| Crystal | Space group | System | Theory | Remark | Result | experiment |
|---|---|---|---|---|---|---|
| SnGeO4 | P-3m1 | neutral Sn vacancy, 24-atom cell | DFT-LDA | - | theoretical widest gap near the Fermi level 0.261 eV; theoretical gap between filled and empty levels 0.000 eV | - |
| GaAlSbBi (11-20) surface | R3m | film thickness 9.0 Å | DFT (PBEsol) | doubtful: it includes the strain energy of another functional's geometry | surface energy 0.49 J/m2 | - |
| Cd2SeTe | R3m | (11-20) surface, 4.5 Å film | HSE06@PBE | - | ionization energy 6.08 eV | - |
| In4GaSb5 | R3m | - | PET-OMAD-S (machine-learned potential) | - | elastic constant C44 18.69 GPa | - |
| ε-CoSi (001) surface | - | film thickness 4.4 Å | DFT (PBE) | - | work function 4.51 eV | CoSi (P213): work function 4.87 eV (polycrystal) |
| In2GaAl2N5 | R3m | neutral In-on-Al antisite (site 1 of 2), 30-atom cell, from the pure elements | AM05 | - | defect formation energy 2.56 eV | - |
| MnCoAs (100) surface | Pmm2 | film thickness 8.8 Å | DFT (PBEsol) | - | theoretical band gap 0.00 eV | - |
| PtNiCuAl3 | P4mm | - | r2SCAN meta-GGA | - | density of states within about 0.2 eV of the Fermi level 0.279 states/eV per atom | - |
| SrZrTe6 | Amm2 | - | vdW-DF-C09 | - | density of states within about 0.2 eV of the Fermi level 0.419 states/eV per atom | - |
| HfSnO4 (010) surface | Cmmm | film thickness 10.2 Å | DFT-LDA | - | theoretical smallest direct gap 1.185 eV | - |
| In2Ga3AlSb6 | Cm | - | DFT (PBEsol) | - | mean distance from Sb to its 4 nearest neighbours 2.710 Å | - |
| LiBa3N | P63/mmc | neutral vacancy on the Li sublattice (V(Li)), pure-element reservoirs, 30-atom supercell | r²SCAN+rVV10 | doubtful: it includes the strain energy of another functional's geometry | defect formation energy 0.42 eV | - |